First-principles data

At the PBE0 level, SiZr₃O₈ (Pmmm) shows a calculated E_g of 3.59 eV.

According to DFT (PBE), BaSrTi2O6 (Fm-3m) has a volume of 12.6 Å³/atom.